Calculated properties

crystal	space group	case	method	remark	result
HfO2	Pca21	C on O's site next to La on Hf's site, charge -1, at a 4-fold site of O, C1 symmetry, local vibrational mode: the only one, an asymmetric Hf-C-Hf stretch	r2SCAN	-	share of the mode's kinetic energy (on the defect's C) 0.87
rhombohedral LaAlO3	R-3c	N on O's site next to a vacancy of La, charge +1, C1 symmetry, local vibrational mode: the 2nd highest of 2 found about its light atoms, an asymmetric O-N-O stretch	r2SCAN	-	share of the mode's kinetic energy (on the defect's N) 0.49; share of the mode's kinetic energy (on an O 1.37 Å from the defect's N) 0.18; share of the mode's kinetic energy (on an O 1.40 Å from the defect's N) 0.15; angle of the motion from the c axis (for the defect's N) 39 degrees
GaN (gallium(III) nitride)	-	indium–silicon defect pair (InGa–SiGa), charge +1, C1 symmetry, local vibrational mode: the 3rd highest of 7, mainly a stretch of N-Si	r2SCAN	may lie within the host's longitudinal optical band	share of the mode's kinetic energy (on an N 1.78 Å from the defect's Si) 0.60; share of the mode's kinetic energy (on the defect's Si) 0.15; share of the mode's kinetic energy (on an N 1.77 Å from the defect's Si) 0.04
cubic yttria	Ia-3	fluorine–silicon defect pair (FO–SiY), charge -2, C1 symmetry, local vibrational mode: the highest of 2 found about its light atoms, mainly a stretch of O-Si	r2SCAN	the structure may be metastable in r2SCAN	share of the mode's kinetic energy (on an O 1.77 Å from the defect's Si) 0.50; share of the mode's kinetic energy (on the defect's Si) 0.18; share of the mode's kinetic energy (on a nearby O) 0.06
4H-silicon carbide	-	substitutional magnesium impurity at the silicon site neighboring a substitutional vanadium impurity at the silicon site, 4H polytype, charge -1, Cs symmetry, local vibrational mode: the highest of 5, mostly of atoms other than the defect's Mg	r2SCAN	the structure may be metastable in r2SCAN; may lie within the host's longitudinal optical band	share of the mode's kinetic energy (on a C 2.07 Å from the defect's Mg, the higher in share of 2 such) 0.31; share of the mode's kinetic energy (on a C 2.07 Å from the defect's Mg, the lower in share of 2 such) 0.28
2H-WS2	P63/mmc	C on S's site next to a vacancy of W, 2H polytype, at the measured lattice, charge 0, C1 symmetry, local vibrational mode: the 5th highest of 6, mostly of atoms other than the defect's C, in a phonon gap	r2SCAN	-	share of the mode's kinetic energy (on an S 1.80 Å from the defect's C) 0.40; share of the mode's kinetic energy (on an S 1.81 Å from the defect's C) 0.18; share of the mode's kinetic energy (on a nearby S, the higher in share of 2 such) 0.10; share of the mode's kinetic energy (on an S 1.79 Å from the defect's C) 0.05; share of the mode's kinetic energy (on a W 2.21 Å from the defect's C) 0.05; share of the mode's kinetic energy (on the defect's C) 0.03
MgO (magnesia)	-	sodium–hydrogen defect pair (Na_Mg–H_i), charge 0, Cs symmetry, local vibrational mode: the 3rd highest of 3, a bend or wag of H across its bond to O	r2SCAN	-	share of the mode's kinetic energy (on the defect's H) 0.84; share of the mode's kinetic energy (on a Mg 2.00 Å from the defect's H, the higher in share of 2 such) 0.05; share of the mode's kinetic energy (on a Mg 2.00 Å from the defect's H, the lower in share of 2 such) 0.05; angle of the motion from a ⟨110⟩ direction (for the defect's H) 0 degrees
β-Ga2O3	C2/m	N on O's site next to Si on Ga's site, charge 0, at a 4-fold site of O and a 4-fold site of Ga, Cs symmetry, local vibrational mode: the highest of 4, shared by the defect's N and Si	r2SCAN	-	share of the mode's kinetic energy (on the defect's N) 0.67; share of the mode's kinetic energy (on the defect's Si) 0.23
ordered Hf0.5Zr0.5O2	Pc	silicon–oxygen defect pair (Si_Hf–O_i), polar orthorhombic phase, Hf and Zr in alternate (001) planes, charge -2, at a 3-fold site of O, C1 symmetry, local vibrational mode: the 3rd highest of 3 found about its light atoms, mostly of atoms other than the defect's O and Si	r2SCAN	may lie within the host's longitudinal optical band	share of the mode's kinetic energy (on an O 2.44 Å from the defect's O) 0.38; share of the mode's kinetic energy (on a nearby O, the higher in share of 2 such) 0.16; share of the mode's kinetic energy (on a nearby O, the lower in share of 2 such) 0.07; share of the mode's kinetic energy (on an O 1.69 Å from the defect's Si) 0.06; share of the mode's kinetic energy (on the defect's Si) 0.04; share of the mode's kinetic energy (on an O 1.67 Å from the defect's Si) 0.02
zinc-blende ZnSe	F-43m	N on Se's site, charge -1, Td symmetry, local vibrational mode: the only one, 3-fold degenerate	r2SCAN	-	share of the mode's kinetic energy (on the defect's N) 0.92; share of the mode's kinetic energy (on a Zn 1.97 Å from the defect's N, the highest in share of 4 such) 0.02; share of the mode's kinetic energy (on a Zn 1.97 Å from the defect's N, the 2nd highest in share of 4 such) 0.02; share of the mode's kinetic energy (on a Zn 1.97 Å from the defect's N, the 3rd highest in share of 4 such) 0.02; share of the mode's kinetic energy (on a Zn 1.97 Å from the defect's N, the 4th highest in share of 4 such) 0.02
CuAu-type In0.5Ga0.5As	-	beryllium–sulfur defect pair (BeGa–SAs), In and Ga in alternate (001) planes (the real alloy is mostly random), charge 0, Cs symmetry, local vibrational mode: the 2nd highest of 3	r2SCAN	-	share of the mode's kinetic energy (on the defect's Be) 0.93; share of the mode's kinetic energy (on an As 2.33 Å from the defect's Be) 0.03; angle of the motion from the c axis (for the defect's Be) 32 degrees
A-type lanthana	-	silicon–vacancy defect pair (SiLa–VLa), charge -2, C1 but nearly Cs symmetry, local vibrational mode: the 4th highest of 5	r2SCAN	-	share of the mode's kinetic energy (on an O 1.67 Å from the defect's Si, the higher in share of 2 such) 0.42; share of the mode's kinetic energy (on an O 1.67 Å from the defect's Si, the lower in share of 2 such) 0.30; share of the mode's kinetic energy (on the defect's Si) 0.17; share of the mode's kinetic energy (on an O 1.64 Å from the defect's Si) 0.09
cubic BN (boron nitride)	F-43m	native boron interstitial (B_i), charge 0, C2v symmetry, local vibrational mode: the 3rd highest of 3	r2SCAN	may lie within the host's longitudinal optical band	share of the mode's kinetic energy (on the defect's B) 0.44; share of the mode's kinetic energy (on a B 1.54 Å from the defect's B) 0.26; share of the mode's kinetic energy (on a B 1.55 Å from the defect's B) 0.23; angle of the motion from a ⟨110⟩ direction (for the defect's B) 0 degrees
GaP (gallium(III) phosphide)	-	magnesium–nitrogen defect pair (MgGa–NP), charge -1, C3v symmetry, local vibrational mode: the 3rd highest of 3, in a phonon gap	r2SCAN	-	share of the mode's kinetic energy (on the defect's Mg) 0.27; share of the mode's kinetic energy (on a Ga 2.01 Å from the defect's N, the highest in share of 3 such) 0.07; share of the mode's kinetic energy (on a Ga 2.01 Å from the defect's N, the 2nd highest in share of 3 such) 0.07; share of the mode's kinetic energy (on a Ga 2.01 Å from the defect's N, the 3rd highest in share of 3 such) 0.07; share of the mode's kinetic energy (on a P 2.53 Å from the defect's Mg, the highest in share of 3 such) 0.05; share of the mode's kinetic energy (on a P 2.53 Å from the defect's Mg, the 2nd highest in share of 3 such) 0.05
zinc-blende SiGe	F-43m	interstitial F next to interstitial O, an ordered alloy, charge +1, Cs symmetry, local vibrational mode: the 5th highest of 5, in a phonon gap	r2SCAN	-	share of the mode's kinetic energy (on the defect's O) 0.27; share of the mode's kinetic energy (on a Si 1.61 Å from the defect's O) 0.23; share of the mode's kinetic energy (on the defect's F) 0.14; share of the mode's kinetic energy (on a nearby Ge, the higher in share of 2 such) 0.10; share of the mode's kinetic energy (on a nearby Ge, the lower in share of 2 such) 0.10; share of the mode's kinetic energy (on a Ge 1.84 Å from the defect's O) 0.04
GaAs (gallium(III) arsenide)	-	oxygen–silicon defect pair (OAs–SiGa), charge 0, Cs symmetry, local vibrational mode: the 3rd highest of 4	r2SCAN	-	share of the mode's kinetic energy (on the defect's Si) 0.55; share of the mode's kinetic energy (on the defect's O) 0.28; share of the mode's kinetic energy (on a Ga 1.97 Å from the defect's O) 0.05; share of the mode's kinetic energy (on an As 2.38 Å from the defect's Si, the higher in share of 2 such) 0.04; share of the mode's kinetic energy (on an As 2.38 Å from the defect's Si, the lower in share of 2 such) 0.04; angle of the motion from a ⟨100⟩ direction (for the defect's Si) 12 degrees
cubic BAs	F-43m	C on As's site next to Si on B's site, charge 0, C3v symmetry, local vibrational mode: the 4th highest of 9, mostly of atoms other than the defect's C and Si, 2-fold degenerate, in a phonon gap	r2SCAN	-	share of the mode's kinetic energy (on a nearby B, the 4th highest in share of 4 such) 0.04
rutile stannic oxide	-	gallium–hydrogen defect pair (Ga_Sn–H_i), charge 0, Cs symmetry, local vibrational mode: the 3rd highest of 4, a bend or wag of H across its bond to O	r2SCAN	-	share of the mode's kinetic energy (on the defect's H) 0.87; share of the mode's kinetic energy (on an O 0.98 Å from the defect's H) 0.10; angle of the motion from the c axis (for the defect's H) 0 degrees
zinc-blende InP	F-43m	Be on In's site next to Mg on In's site, charge 0, Cs symmetry, local vibrational mode: the 9th highest of 11 found about its light atoms, mostly of atoms other than the defect's Be and Mg, in a phonon gap	r2SCAN	the defect has a further local mode, which wasn't calculated; further local modes may be missing	share of the mode's kinetic energy (on a P 2.24 Å from the defect's Be) 0.28; share of the mode's kinetic energy (on a P 2.21 Å from the defect's Be) 0.27; share of the mode's kinetic energy (on the defect's Be) 0.06; share of the mode's kinetic energy (on a P 2.19 Å from the defect's Be, the higher in share of 2 such) 0.04; share of the mode's kinetic energy (on a P 2.19 Å from the defect's Be, the lower in share of 2 such) 0.03